Simulation summary

Compound; System; Method; Remark; Result
a Si dangling bond (backed by two C and one N) near the interface of nitrided SiO2 on 4H-SiC(11-20); 0.6 Å into the 4H-SiC from interface 1, total charge 0, reaction: Si• + H2O → Si-OH + H; RPBE; "one path at one site in one model; the bonds that change differ from those named; not checked against measurements"; "transition-state energy relative to the isolated neutral dangling bond and gas-phase H₂O 1.24 eV; energy of the final state with respect to the neutral dangling bond plus free H₂O 0.63 eV"
a Si dangling bond (backed by three Si) near the interface of SiO2 on Si(001) (model 3); 0.8 Å into the Si from interface 2, total charge 0, reaction: Si• + H2O → Si-OH + H; LC-ωPBE; "one path at one site in one model; the bonds that change differ from those named; the released atom ends up bonded, not free; not checked against measurements"; transition-state energy relative to the isolated neutral dangling bond and gas-phase H₂O 1.28 eV